Computed values

- monoclinic intermetallic Ba3Zn8Ga3 (space group C2/m): r²SCAN C11 70.5 GPa, C12 29.7 GPa, C13 37.8 GPa, C22 102 GPa, C23 24.8 GPa, C33 67.7 GPa
- monoclinic sodium calcium hafnium oxide (Na2Ca3HfO6) (space group C2/m): r²SCAN hull distance 31 meV/atom, cohesive energy 5.65 eV per atom, mass per unit volume 4.74 g/cm³, formation energy with SOC -3.001 eV per atom
- WP (space group P-6m2): r²SCAN reflectivity at 450 nm 41 %, reflectivity at 550 nm 43 %, reflectivity at 633 nm 47 %, reflectivity at 650 nm 47 %
- LiCm2IrO6 (space group P21/c): r²SCAN minimum iridium–oxygen bond distance d_min 1.95 Å, minimum lithium–oxygen bond distance d_min 2.03 Å, dNN(Cm–O) 2.31 Å
- Ca2Rh3PtSi4 (space group P-4m2): r²SCAN CIE 1976 lightness 80, a* value 4, b* (CIELAB color) 13, CIELAB chroma C* 13
- cubic intermetallic YMgHg2 (space group Fm-3m): r²SCAN unscreened intraband plasma energy 5.89 eV, lowest plasmon energy 9.38 eV, plasmonic figure of merit −ε′/ε″ at 633 nm 0.53, opaque-surface solar absorptance α_sol 34 %, T_lum (film thickness 10 nm) 23 %, average interband ε₂ between 800 and 2500 nm 29
- cubic rhodium zinc boride (Rh6Zn2B) (space group Fm-3m): r²SCAN (remark: metallic, and in good metals electrons carry most of the heat) ratio of bulk modulus to shear modulus 2.97, vl 5.53 km/s, vt 2.67 km/s, Debye sound velocity vD 3.00 km/s, Debye temperature θD 377 K, κ_min 1.1 W m-1 K-1
- tetragonal intermetallic YScRh2 (space group P4/mmm): r²SCAN average volume per atom 18.2 Å³ per atom
- monoclinic barium nickel iodide (Ba4NiI3) (space group P2/c): r²SCAN+rVV10 average volume per atom 42.6 Å³ per atom
- AcPdSbH (space group P3m1): r²SCAN CIE 1976 lightness 56, a* value -6, b* (CIELAB color) -16, CIELAB chroma C* 17
- orthorhombic magnesium palladium platinum oxide (MgPdPt2O6) (space group Cmmm): r²SCAN shifted to the HSE06 gap static refractive index n(0) 2.70, ion-clamped dielectric constant 7.30, refractive index n (λ = 589 nm) 2.94, zero-frequency electronic birefringence Δn(0) 0.136, birefringence (λ = 589 nm) 0.288, direct-transition absorption onset at α = 1 × 10⁴ cm⁻¹ 2.44 eV
- triclinic zinc indium chromium oxide (ZnIn2CrO6) (space group P1): r²SCAN+U minimum chromium–oxygen bond distance d_min 1.81 Å, minimum zinc–oxygen bond distance d_min 1.97 Å, minimum indium–oxygen bond distance d_min 2.10 Å
- La7Ir2Te2 (space group Imm2): r²SCAN enthalpy of formation -1.00 eV per atom
- monoclinic intermetallic Zr4InAl (space group C2/m): r²SCAN rigidity modulus 53.9 GPa, Young modulus 137 GPa, Poisson's ratio 0.27, mass per unit volume 6.48 g/cm³, bulk modulus B 101 GPa, Ranganathan–Ostoja-Starzewski anisotropy index 0.87
- triclinic iron chromium oxide (Fe2Cr3O12) (space group P-1): r²SCAN+U hole effective mass along a direction 15° from [1−10] 7.3 m₀, mh* along [110] 16 m₀
- monoclinic InBr2Cl (space group Cm): r²SCAN+rVV10 average volume per atom 29.5 Å³ per atom